Calculated properties

LDA gives rhombohedral TiZrPTe2 (space group R3m) a calculated electronic band gap of 0.00 eV.

GGA-PBE gives NbV5Ga2 (space group P-4m2) a calculated density of 7.002 g cm⁻³, a mean NN distance of 2.438 Å, a lattice parameter a of 4.909 Å, a cell length c of 4.793 Å, an average distance from V to its 14 nearest neighbors of 2.826 Å and an average distance from Nb to its 14 nearest neighbors of 2.853 Å.

GGA-PBEsol predicts that a neutral Al vacancy (site 1 of 2) in rhombohedral yttrium aluminum nitride Y2Al3N5 (space group R-3m) (simulation box of 40 atoms) (remark: doubtful: the moment doesn't fit the electron count, so bands are partly filled on this k-mesh) has a net spin magnetization integrated over the cell of 1.181 Bohr magnetons and a highest spin moment of any atom of 0.133 Bohr magnetons.

GGA-PBEsol predicts that orthorhombic nickel indium antimonide Ni2InSb(100) (space group Pmn21) (5.7 Å thick layer) has a density of states within about 0.2 eV of the Fermi energy of 0.611 states/eV per atom.

GGA-PBEsol gives a Fe atom occupying a Ni lattice site in tetragonal intermetallic CoNiSn4 (space group P4/mmm) (1 out of 4) a density of states within about 0.4 eV of the Fermi energy of 0.485 states/eV per atom.

GGA-PBE predicts that Ca4MgPb3Ge4 (space group P-43m) (remark: doubtful: the cell and its end members may not have kept one structure) has a ΔH_mix relative to CaMgGe (F-43m) and CaPbGe (F-43m) of 21.97 meV/atom.

r²SCAN gives a Sc atom occupying a Hf lattice site in orthorhombic strontium hafnium oxide SrHfO3 (space group Pnma) (1 out of 8) a lattice parameter a of 5.798 Å, a lattice parameter b of 8.168 Å, a cell length c of 5.770 Å, an average bond length at the dopant site (6 nearest neighbors) of 2.099 Å and a relative change in volume per atom of 0.078 %.

SCAN gives a Sc atom occupying a Ta lattice site in tetragonal tantalum vanadium carbide Ta2VC3 (space group I4/mmm) (25% Sc doping) a density of states within about 0.4 eV of the Fermi energy of 0.408 states/eV per atom.

LDA predicts that a 2D form of monoclinic Bi3SbTe6 (space group Cm) (2-layer stack) has a conduction band minimum below the vacuum level of 4.44 eV.

GGA-PBE gives neutral antisite Ni on the As sublattice in tetragonal strontium nickel arsenide SrNi2As2 (space group I4/mmm) (biaxial ε∥ = +3%, (001) plane in the ordered lattice's basis, cell size 25 atoms, μi at pure-element values) an E_f of 1.66 eV.

GGA-PBEsol predicts that orthorhombic ordered Ba0.5Ca0.5Si2(110) (space group C2221) (6.5 Å thick layer) has a mean NN distance of 2.604 Å, an extent of the slab's atomic coordinates along the surface normal of 5.154 Å and a shortest interatomic distance d_min of 2.365 Å.

r²SCAN+D3(BJ)-ATM predicts that a C atom occupying a N lattice site (next to 1 In and 3 Sc) in orthorhombic ordered Sc0.5In0.5N (space group Pmn21) (1 out of 16) has a net spin magnetization integrated over the cell of 1 Bohr magnetons and a highest spin moment of any atom of 0.511 Bohr magnetons.

GGA-PBE predicts that monoclinic YSc4AlInN7 (space group Cm) (remark: doubtful: it includes the strain energy of another functional's geometry) has a ΔH_mix relative to YSc4In2N7 (Cm) and YSc4Al2N7 (Cm) of 10.55 meV/atom.

SevenNet-l3i5 (machine-learned potential) predicts that a Se atom occupying a Te lattice site in a sheet of tungsten telluride WTe2 (1 out of 24) has a substitutional energy of -0.95 eV.

optB88-vdW predicts that orthorhombic ZrGeSi(010) (space group Fdd2) (4.6 Å thick layer) (remark: doubtful: it includes the strain energy of another functional's geometry) has an E_surf of 1.57 J m⁻².

SCAN gives the (11-20) surface of Cd5STe4 (space group R3m) (4.6 Å film) an ionization potential of 5.72 eV.

SevenNet-0 (machine-learned potential) gives a Cl atom occupying a N lattice site (next to 4 Hf, 1 Nb and 1 Zr) in orthorhombic hafnium zirconium niobium nitride Hf2ZrNbN4 (space group Cmmm) (1 out of 16) a substitutional energy of 2.96 eV.

MACE-MPA-0 (machine-learned potential) predicts that Mg2Zn2CdO5 (space group Cm) has a bulk modulus of 108 GPa.

GGA-PBEsol gives Zn8S6SeTe (space group Cm) a lattice parameter a of 26.25 Å, a lattice parameter b of 3.876 Å, a cell length c of 6.703 Å, a calculated density of 4.644 g cm⁻³, a mean NN distance of 2.343 Å and a β (conventional cell) of 104.8 deg.

LDA gives hexagonal vanadium molybdenum nitride VMoN2 (space group P63/mmc) a lattice parameter a of 2.779 Å, a cell length c of 10.75 Å, a calculated density of 8.077 g cm⁻³, a mean NN distance of 2.081 Å and a shortest interatomic distance d_min of 2.069 Å.

r²SCAN gives a Bi atom occupying a Sn lattice site (site 2 of 2) in tetragonal intermetallic Li2Sn5 (space group P4/mbm) (10% Bi doping) a lattice parameter a of 10.33 Å, a cell length c of 3.138 Å, an average bond length at the dopant site (10 nearest neighbors) of 3.149 Å and a relative change in volume per atom of 2.054 %.

GGA-PBEsol gives cubic lithium niobium telluride Li3NbTe4 (space group P-43m) a cell volume per atom of 34.7 A^3/atom.

r²SCAN gives zinc-blende GaAs(110) (space group F-43m) (12.2 Å thick layer) a conduction band minimum below the vacuum level of 3.94 eV. Experiment gives it an electron affinity of 4.05 eV (single crystal, (110) face, cleaved surface).

GGA-PBEsol predicts that W3NbC3 (space group Cm) has a lattice parameter a of 5.223 Å, a lattice parameter b of 3.012 Å, a cell length c of 10.21 Å, a calculated density of 14.29 g cm⁻³, a mean NN distance of 2.142 Å and an average distance from W to its 3 nearest neighbors of 2.134 Å.